{"formula": "rhombohedral NaInZrBr6", "sg": "R3", "xc": "vdW-DF-cx", "density [g/cm³]": 4.13}
{"formula": "tetragonal BaZn2Si2", "sg": "I4/mmm", "xc": "r²SCAN", "density [g/cm³]": 5.27, "energy above competing phases [meV/atom]": -15, "cohesive energy [eV/atom]": 3.22, "states at Fermi level [per eV per atom]": 0.17}
{"formula": "orthorhombic AlI3", "sg": "Pnma", "xc": "r2SCAN+rVV10", "density [g/cm³]": 4.14, "energy above competing phases [meV/atom]": 20, "cohesive energy [eV/atom]": 2.74, "lab value": "AlI3 (P21/c): density = 3.98 g/cm³ (288 to 298 K), cohesive energy = 209 kcal/mol (298 K)"}
{"formula": "TiSb12O20", "sg": "I23", "xc": "r²SCAN", "density [g/cm³]": 6.09, "energy above competing phases [meV/atom]": 83, "cohesive energy [eV/atom]": 4.29}
{"formula": "triclinic LiCu5Be(BF4)F12", "sg": "P1", "xc": "r2SCAN+rVV10", "density [g/cm³]": 4.17, "cohesive energy [eV/atom]": 4.30}
{"formula": "hexagonal Ra2SrCl6", "sg": "P-62m", "xc": "r2SCAN+rVV10", "density [g/cm³]": 4.84, "energy above competing phases [meV/atom]": -1, "cohesive energy [eV/atom]": 4.42}
{"formula": "NIO5", "sg": "Cm", "xc": "r2SCAN+rVV10", "density [g/cm³]": 3.04, "energy above competing phases [meV/atom]": 96, "cohesive energy [eV/atom]": 3.08}
{"formula": "monoclinic (HF)(NOF3)", "sg": "P21", "xc": "r2SCAN+rVV10", "density [g/cm³]": 2.08, "cohesive energy [eV/atom]": 2.83}
{"formula": "orthorhombic LiAgO2", "sg": "Pnma", "xc": "r2SCAN+rVV10", "density [g/cm³]": 4.88, "cohesive energy [eV/atom]": 3.44}
{"formula": "RbF2", "sg": "C2/m", "xc": "r2SCAN+rVV10", "density [g/cm³]": 3.82, "energy above competing phases [meV/atom]": 60, "cohesive energy [eV/atom]": 2.89}
{"formula": "cubic ScAgHg2", "sg": "Fm-3m", "xc": "PBEsol", "density [g/cm³]": 11.95, "states at Fermi level [per eV per atom]": 0.46}
{"formula": "AgAu3O6", "sg": "I41/a", "xc": "r2SCAN+rVV10", "density [g/cm³]": 10.14, "energy above competing phases [meV/atom]": 104, "cohesive energy [eV/atom]": 3.27}
{"formula": "merenskyite (PdTe2)", "xc": "rev-vdW-DF2", "density [g/cm³]": 8.10, "energy above competing phases [meV/atom]": -46, "states at Fermi level [per eV per atom]": 0.50, "lab value": "density = 8.29 g/cm³ (CdI2 type, polycrystal)"}
{"formula": "tetragonal HfOS", "sg": "P4/nmm", "xc": "r2SCAN+rVV10", "density [g/cm³]": 9.37, "energy above competing phases [meV/atom]": 33, "cohesive energy [eV/atom]": 7.03}
{"formula": "rhombohedral LuThS2", "sg": "R-3m", "xc": "r²SCAN", "density [g/cm³]": 9.13, "energy above competing phases [meV/atom]": 3, "cohesive energy [eV/atom]": 6.10, "states at Fermi level [per eV per atom]": 0.49}
{"formula": "monoclinic PdZrCl6", "sg": "C2/m", "xc": "r2SCAN+rVV10", "density [g/cm³]": 3.38, "energy above competing phases [meV/atom]": 51, "cohesive energy [eV/atom]": 3.85}
{"formula": "BeSi2P2", "sg": "I41/amd", "xc": "r²SCAN", "density [g/cm³]": 2.43, "energy above competing phases [meV/atom]": 46, "cohesive energy [eV/atom]": 4.30}
{"formula": "rhombohedral TlYS2", "sg": "R-3m", "xc": "r2SCAN+rVV10", "density [g/cm³]": 5.76, "energy above competing phases [meV/atom]": -38, "cohesive energy [eV/atom]": 4.95}
{"formula": "rhombohedral ZrSnO3", "sg": "R3m", "xc": "r²SCAN", "density [g/cm³]": 5.83, "energy above competing phases [meV/atom]": 149, "cohesive energy [eV/atom]": 6.15}
{"formula": "orthorhombic NiBeSi", "sg": "Pnma", "xc": "r²SCAN", "density [g/cm³]": 5.24, "cohesive energy [eV/atom]": 4.66, "states at Fermi level [per eV per atom]": 0.137}
{"formula": "triclinic Si2O(PO4)2", "sg": "P-1", "xc": "r²SCAN", "density [g/cm³]": 3.10, "energy above competing phases [meV/atom]": 59, "cohesive energy [eV/atom]": 5.78}
{"formula": "CaCu4Al", "sg": "Cmmm", "xc": "r²SCAN", "density [g/cm³]": 5.79, "energy above competing phases [meV/atom]": 0, "cohesive energy [eV/atom]": 3.75, "states at Fermi level [per eV per atom]": 0.46}
{"formula": "tetragonal NbGa2Al", "sg": "I4/mmm", "xc": "r²SCAN", "density [g/cm³]": 6.93, "cohesive energy [eV/atom]": 4.30, "states at Fermi level [per eV per atom]": 0.141}
{"formula": "antifluorite Mg2Si", "xc": "r²SCAN", "density [g/cm³]": 2.00, "energy above competing phases [meV/atom]": -177, "lab value": "density = 1.94 g/cm³ (300 K)"}